DFT results

Crystal	Space group	Method	Number of electrons in occupied 3d states per Zn atom	Zinc 3d band centre (filled states only, Fermi level at zero) [eV]	Number of electrons in occupied 3p states per Al atom	Aluminum 3p band centre (filled states only, Fermi level at zero) [eV]
AlMgZn	Imma, No. 74	r2SCAN	9.9	-8.05	3.2	-3.85